DFT results

DFT (PBEsol) gives ZrPd$_2$Ag (#139) a DOS within ~0.2 eV of E$_F$ of 0.381 states/eV per atom, an average Fermi velocity of 5.313 10⁵ m/s, a shear modulus (VRH average) of 69.47 GPa, a Young's modulus (Voigt–Reuss–Hill average) of 183.8 GPa, an elastic constant C$_{11}$ of 225.6 GPa and an elastic constant C$_{12}$ of 142.7 GPa. rVV10 predicts that CeCoSi$_2$ (#63) has a DOS within ~0.2 eV of E$_F$ of 1.338 states/eV per atom, a spin polarization ratio near the Fermi energy of -4.07 % and a max. atomic spin moment m$_s$ of 0.596 μB. r2SCAN meta-GGA predicts that Ta$_3$Mo (#10) has a DOS within ~0.2 eV of E$_F$ of 0.988 states/eV per atom, an average Fermi velocity of 4.682 10⁵ m/s, an isotropically averaged Drude plasma energy of 6.869 eV and a product of resistivity and electron mean free path, averaged over directions of 6.260 10⁻¹⁶ Ω m². DFT (PBEsol) predicts that LaScPt$_2$Zn (#119) (+3% biaxial strain in the (001) plane) has a DOS within ~0.2 eV of E$_F$ of 0.743 states/eV per atom, a strain energy of 13.34 meV atom⁻¹ and a mean in-plane stress (negative in compression) of 3.381 GPa. r²SCAN+rVV10 predicts that NiZn$_2$Al$_6$ (#189) has a DOS within ~0.2 eV of E$_F$ of 0.282 states/eV per atom. r2SCAN meta-GGA predicts that LaMo$_2$Ga$_2$C (#123) has a DOS within ~0.2 eV of E$_F$ of 0.429 states/eV per atom. DFT (PBEsol) predicts that HfNbF$_6$ (#225) (remark: doubtful: a missing or small moment may come from starting with too little spin, or none) has a DOS within ~0.2 eV of E$_F$ of 1.217 states/eV per atom. r2SCAN meta-GGA gives NiGaO$_3$ (#194) (-0.5% biaxial strain in the (11-20) plane) a DOS within ~0.2 eV of E$_F$ of 0.250 states/eV per atom, a spin polarization ratio near the Fermi energy of 100 %, a max. atomic spin moment m$_s$ of 1.028 μB, a strain energy of 0.161 meV atom⁻¹ and a mean in-plane stress (negative in compression) of -0.748 GPa. DFT-LDA predicts that HfZrSi$_2$ (#38) has a DOS within ~0.2 eV of E$_F$ of 0.248 states/eV per atom and an average Fermi velocity of 5.127 10⁵ m/s. HSE06 hybrid DFT predicts that V$_2$MoCu (#123) has a DOS within ~0.2 eV of E$_F$ of 0.598 states/eV per atom and an average Fermi velocity of 3.573 10⁵ m/s. WC gives Y3InN (Pm-3m) (+2.25% biaxial strain in the (001) plane) a DOS within ~0.2 eV of E$_F$ of 0.420 states/eV per atom. r²SCAN+rVV10 predicts that PbCdSn$_2$Sb$_4$ (#82) (-0.8% biaxial strain in the (001) plane) has a DOS within ~0.2 eV of E$_F$ of 0.324 states/eV per atom, a strain energy of 0.413 meV atom⁻¹ and a mean in-plane stress (negative in compression) of -0.219 GPa.